DFT (PBEsol) run on TaSi2 (tantalum disilicide) [I4/mmm] finished: formation energy from the elements = -0.50 eV atom⁻¹; vs observed: TaSi2 (hexagonal, P6222): formation enthalpy = -28.5 kcal/mol (298 K)
DFT-LDA run on FeGa4 [Im-3m] (remark: doubtful) finished: formation energy from the elements = -0.14 eV atom⁻¹
DFT (PBE) run on CSiO4 [F-43m] (remark: doubtful: it includes the strain energy of another functional's geometry) finished: formation energy from the elements = -1.63 eV atom⁻¹
DFT (PBEsol) run on CuGaF4 [R-3m] finished: volume = 10.8 Å3/atom
r2SCAN meta-GGA run on HfN (hafnium nitride) [P63/mmc], optimized at 5 GPa from an initial P63/mmc cell finished: electronic DOS in a window of about ±0.2 eV centered on the Fermi energy = 0.239 states/eV per atom
DFT (PBEsol) run on Mg (magnesium) [Im-3m] finished: crystallographic density D_x = 1.799 g/cm^3, avg. NN distance r_NN = 3.077 Å, lattice parameter a = 3.553 Å, minimum nearest-neighbour distance for Mg = 3.077 Å; vs observed: Mg (hex, P63/mmc): density = 1.74 g/cm³
optB88-vdW run on ordered Hf0.6Zr0.4N [C2/m], uniaxial strain ε = -0.8% along [001] finished: DOS at the Fermi level = 0.304 states/eV per atom
DFT (PBEsol) run on Cu2Ni [Fm-3m] finished: VRH shear modulus G = 8.13 GPa, modulus of elasticity (Hill average) = 23.93 GPa, elastic constant C11 = 142.3 GPa, elastic constant C12 = 134.8 GPa, elastic constant C44 = 13.59 GPa, polycrystalline Poisson's ratio ν (Hill average) = 0.471
DFT-LDA run on WMoTe4 [P-6m2], -0.5% biaxial strain in the (0001) plane finished: calculated minimum vertical band gap = 1.060 eV
PBE+D3(BJ) run on In5Cu2 [I4/mmm] finished: electronic DOS in a window of about ±0.2 eV centered on the Fermi energy = 0.447 states/eV per atom
MACE-MPA-0+D3(BJ) (machine-learned potential) run on CaMg2PBi [P3m1], +2.4% (11-20) biaxial strain finished: strain energy per atom = 6.656 meV per atom, direction-averaged in-plane stress σ_ip (positive for tension) = 1.718 GPa
CHGNet 0.3.0 (machine-learned potential) run on HfTaSi [Amm2], +3% uniaxial strain along [010] finished: volume = 17.6 Å3/atom